Calculated properties

Ba4MnSb3O12 (space group Im-3m, #229) was studied in r2SCAN+U, where its density of states at the Fermi level equals 0.072 per eV per atom. Within r2SCAN, ScPt2Si2 (scandium platinum silicide) (space group P4/nmm, #129) is found to have a (ρλ)_max (worst transport axis) of 16.3 ×10⁻¹⁶ Ω m². Within r2SCAN, Y2Sc3 (space group I4/mmm) is found to have a mean Y spin magnetic moment including the spin polarization it induces of 0.60 μ_B. Within r2SCAN+U, SrCr(PO4)2 (space group C2/m, #12) is found to have an effective valence band density of states (300 K) of 2.9e+20 cm^-3, a splitting between the top valence band and the next same-spin band of 0.27 eV and a depth of the opposite-spin valence-band top below the VBM of 0.35 eV. O2F (fluoroperoxyl) (space group Cm, #8) was studied in r2SCAN+rVV10, where its formation energy equals -0.10 eV/atom. HfCo2Ni intermetallic (space group P4/mmm, #123) was studied in r2SCAN, where its 5d-projected local density of states at the Fermi level per eV per hafnium atom equals 0.20, its 3d-projected local density of states at the Fermi level per eV per cobalt atom equals 0.78 and its 3d-projected local density of states at the Fermi level per eV per nickel atom equals 0.13. NbRhAs (niobium rhodium arsenide) (space group Pnma, #62) was studied in r2SCAN, where its Nb 4d orbital occupancy per atom equals 4.3, its band center ε_4d − EF of occupied Nb states equals -2.91 eV, its Rh 4d orbital occupancy per atom equals 8.3, its band center ε_4d − EF of occupied Rh states equals -3.45 eV, its As 4s orbital occupancy per atom equals 1.4 and its band center ε_4s − EF of occupied As states equals -13.08 eV. Within HSE06, Ba6Ru2ON6 (space group R-3, #148) is found to have a maximum magnitude of the atomic-sphere moment μ(Ru) of 0.71 μ_B and a maximum magnitude of the atomic-sphere moment μ(N) of 0.16 μ_B. Within HSE06, SrSiS3 (space group P21/c) is found to have a calculated energy gap of 4.16 eV. Within r2SCAN+rVV10, AgPbBiBr6 (space group P-31c) is found to have a mean net atomic charge of Ag from Bader analysis of 0.54 e, a mean net atomic charge of Pb from Bader analysis of 1.23 e, a mean net atomic charge of Bi from Bader analysis of 1.54 e and a mean net atomic charge of Br from Bader analysis of -0.55 e. Rb2GdErS4 (rubidium gadolinium erbium sulfide) (space group P-3m1, #164) was studied in r2SCAN+rVV10 shifted to the HSE06 gap, where its static refractive index n(0) equals 2.16, its ε∞ equals 4.68, its refractive index n (λ = 589 nm) equals 2.27, its birefringence Δn at long wavelengths equals 0.087, its birefringence at a wavelength of 589 nm equals 0.110 and its reciprocal dispersive power equals 15. The 121Sb Mössbauer spectrum of SrSbSe2F (space group P4/nmm) was studied in r2SCAN+rVV10, where its Sb IS vs. InSb equals -5.65 mm/s, its e²qQ for Sb equals 7.41 mm/s, its principal component of the electric field gradient at the antimony site equals -16.9 ×10²¹ V/m² and its Sb quadrupolar asymmetry parameter ηQ equals 0.00. NaZnF4 (space group P21/c) was studied in r2SCAN, where its absolute value of the nuclear quadrupole coupling constant of zinc equals 11.9 MHz and its highest Zn NQR frequency equals 3.53 MHz. Sr2Mg6Ga3 intermetallic (space group P-62m, #189) was studied in r2SCAN, where its width of the hyperbolic region equals 0.00 eV and its mean interband ε″ (800–2500 nm) equals 39. Y2Ir2In3 intermetallic (space group C2/m, #12) was studied in r2SCAN, where its density of states at the Fermi level equals 0.46 per eV per atom. Ni3VSeS3 (space group R3m, #160) was studied in r2SCAN, where its log-log slope of magnetic moment versus volume equals 1.00 and its B equals 49.7 GPa. Ca3Ni3PdO8 (space group R-3m) was studied in HSE06, where its maximum magnitude of the atomic-sphere moment μ(Ni) equals 1.72 μ_B and its maximum magnitude of the atomic-sphere moment μ(O) equals 0.13 μ_B. Hf2TaRu5B2 (space group P4/mbm) was studied in r2SCAN, where its formation energy equals -0.75 eV/atom. Within r2SCAN, AgPtF5 (space group C2/c) is found to have an effective mass of electrons at an angle of 9° to the normal of the (100) plane of 1.0 m_0, an effective electron mass in the b direction of 20 m_0 and an electron effective mass along a direction 9° from [001] of 46 m_0. La4O4(PO4)Cl (space group Pmn2_1, #31) was studied in HSE06, where its calculated energy gap equals 6.05 eV. Within r2SCAN+U, Fe3(AsO4)2(O2)4 (space group P1, #1) is found to have a shear modulus G of 19.2 GPa, a Young modulus of 49.9 GPa, a Poisson's ratio (μ) of 0.30, a density of 3.35 g/cm³, a B of 37.8 GPa and a universal anisotropic index of 2.2. ScNi2 intermetallic (space group Fd-3m, #227) was studied in r2SCAN, where its bulk modulus equals 156 GPa. Sc5Co4In intermetallic (space group P4/mmm, #123) was studied in r2SCAN, where its CIELAB lightness L* equals 73, its color coordinate a* equals -1, its b* equals -4 and its CIELAB chroma equals 5. C10H22Cl4Cu2N2 (space group P2_1/c, #14) was studied in r2SCAN+rVV10, where its band gap pressure coefficient equals 204 meV/GPa, its calculated bandgap volume deformation potential αV equals -3.44 eV, its calculated direct-gap volume deformation potential aV equals -3.52 eV and its B equals 16.8 GPa. HfVB3 (hafnium vanadium boride) (space group Cmcm, #63) was studied in r2SCAN, where its B–B nearest-neighbor distance equals 1.79 Å, its nearest-neighbour V–B distance equals 2.28 Å and its nearest-neighbour Hf–B distance equals 2.44 Å. SrIr2In2 intermetallic (space group P2_1/m, #11) was studied in r2SCAN, where its imaginary dielectric function ε2 (interband only) at 3 eV equals 9.5 and its imaginary dielectric function ε2 (interband only) at 5 eV equals 4.3. CaCd2Br6 (calcium cadmium bromide) (space group C2/m, #12) was studied in r2SCAN+rVV10 shifted to the HSE06 gap, where its static refractive index n(0) equals 1.92, its ε∞ equals 3.68, its refractive index n (λ = 589 nm) equals 1.97, its birefringence Δn at long wavelengths equals 0.033, its birefringence at a wavelength of 589 nm equals 0.035 and its reciprocal dispersive power equals 27. Within r2SCAN, SrCoGa6 (space group P4/mmm) is found to have an average atomic basin volume of strontium from Bader analysis of 18.5 Å3, an average atomic basin volume of cobalt from Bader analysis of 14.8 Å3 and an average atomic basin volume of gallium from Bader analysis of 18.7 Å3. Within r2SCAN, the 121Sb Mössbauer parameters of NbSnSb (niobium tin antimonide) (space group Fmmm, #69) is found to have a Sb IS vs. InSb of 0.09 mm/s, an e²qQ for Sb of 7.87 mm/s, a principal component of the electric field gradient at the antimony site of -17.9 ×10²¹ V/m² and a Sb quadrupolar asymmetry parameter ηQ of 0.55. Within r2SCAN, SrRhZn3 (space group P4/nmm) is found to have a reflectance at 450 nm of 50 %, a reflectance at 550 nm of 61 %, a reflectance at 633 nm of 60 % and a reflectance at 650 nm of 60 %. Within r2SCAN+U, CoRh2TiO6 (cobalt rhodium titanium oxide) (space group R3, #146) is found to have an energy above hull (E_hull) of 33 meV/atom and a density of 6.50 g/cm³. Within r2SCAN+U, BaVAs2O8 (space group P21/c) is found to have a bulk modulus of 49 GPa.